Bi2Fe2Ni2O9 (P21/c) | PBE+U | unit-cell parameter a 6.056 angstrom | lattice parameter b 8.549 angstrom | cell length c 8.004 angstrom | angle β between the conventional lattice vectors a and c 90.60 °
SnPbPd5 (#160) | PBEsol (remark: doubtful: it includes the strain energy of another functional's geometry) | formation energy -0.26 eV atom⁻¹
B2 RuTi, +1.6% biaxial strain in the (110) plane | PBEsol | crystal density 8.602 g/cm^3 | average nearest-neighbor distance 2.627 angstrom | shortest center-to-vertex distance in the Ti coordination polyhedron 2.627 angstrom | maximum distance from Ti to its first-shell neighbors 2.680 angstrom | relative change in the (110) interplanar spacing -1.450 %
NiMnTe2 (#164) | r2SCAN (remark: doubtful) | average DOS within approximately ±0.2 eV of the Fermi level 0.372 states/eV per atom | Fermi velocity averaged over the Fermi surface 4.349 10⁵ m/s | spin polarization P close to the Fermi level 62.66 % | maximum local spin moment 3.884 μ_B
CuMg2 (#180), -1% uniaxial strain along [1-100] | r2SCAN | average strain perpendicular to the loading direction 0.292 %
fcc cobalt metal, spins alternating (111) planes | LDA (remark: doubtful: it includes the strain energy of another functional's geometry) | ΔE vs. the FM-initialized calculation 39.63 meV per Co atom
rhombohedral elemental antimony | r2SCAN (remark: doubtful) | ΔE (vs. Pm-3m phase) -74.44 meV/atom
Sn2InAg (#12) | AM05 | volume per atom 24.2 A^3/atom
Zn6MgO7 (#12), +1.2% uniaxial strain along [010] | MACE-MPA-0+D3(BJ) (machine-learned potential) | E(ε) − E(0) 0.921 meV/atom | uniaxial stress (+ tensile, − compressive) 2.459 GPa
fcc nickel | MEAM (force field) | polycrystalline shear modulus in the Voigt-Reuss-Hill approximation 93.11 GPa | Hill-averaged Young's modulus 239.7 GPa | elastic modulus C11 261.7 GPa | elastic modulus C12 151.1 GPa | elastic modulus C44 132.0 GPa; vs experiment: shear modulus = 80 GPa, Young's modulus = 210 GPa (fcc), C11 = 244 GPa (single crystal, 298 K), C12 = 147.3 GPa (cubic, single crystal, 298 K), C44 = 122 GPa (single crystal, 298 K, zero magnetic field)
Ge2Si3 (#160) | r2SCAN | volume per atom 21.1 A^3/atom
SnTaSe4 (#164), -3% biaxial strain in the (0001) plane | optB88-vdW | calculated bandgap 0.00 eV
WSeS, sheet | PBE (remark: doubtful) | electron affinity (EA) 3.57 eV
Ge7Sn (#156), +1.5% biaxial strain in the (0001) plane | PBE | volume per atom 26.0 A^3/atom
magnesium metasilicate ilmenite, +3% biaxial strain in the (0001) plane | HSE06@PBE | calculated minimum vertical band gap 7.236 eV; vs experiment: unstrained MgSiO3 (enstatite, Pbca): band gap = 8.8 eV (300 K, normal-incidence specular reflectance)
Nb3Sb (Pm-3n), -3.6% biaxial strain in the (001) plane, other dimensions held | LDA | softest optical mode frequency at q = 0 (negative if unstable) 124.6 cm^-1
Ni3Si (Pm-3m) | PBEsol | Fermi velocity averaged over the Fermi surface 1.682 10⁵ m/s | Drude plasma energy ħω_p averaged over directions 1.845 eV | direction-averaged resistivity scaling figure of merit (ρ0λ) 24.24 10⁻¹⁶ Ω m²
Ge5Si3 (Pmm2), +0.75% uniaxial strain along [100] | r2SCAN | maximum distance from Ge to its first-shell neighbors 2.451 angstrom | average strain perpendicular to the loading direction -0.146 %
SnPbCa2O6 (#25), on the lattice of Ca2TiSnO6 | PBE | average nearest-neighbor distance 2.069 angstrom | mean Pb-site bond distance (CN = 5) 2.051 angstrom
Sn2Na (#139) | WC (remark: doubtful) | Fermi velocity averaged over the Fermi surface 8.476 10⁵ m/s
AlGa3P3As (#38), +1.2% uniaxial strain along [100] | PBE | unit-cell parameter a 3.982 angstrom | lattice parameter b 7.868 angstrom | cell length c 11.06 angstrom | crystal density 3.869 g/cm^3 | average nearest-neighbor distance 2.395 angstrom | shortest center-to-vertex distance in the P coordination polyhedron 2.375 angstrom
lanthanum copper oxyselenide (#129), -1% biaxial strain in the (110) plane | AM05 | effective mass of electrons 0.47 m_0
Sn2SSe3 (#156) | r2SCAN | calculated bandgap 0.81 eV
AlGaInP3 (#156), +3.6% shear strain between [1-100] and [0001] | LDA | hole eff. mass (directional harmonic avg.) 0.250 m_0 | E(ε) − E(0) 3.420 meV/atom | shear stress τ 1.428 GPa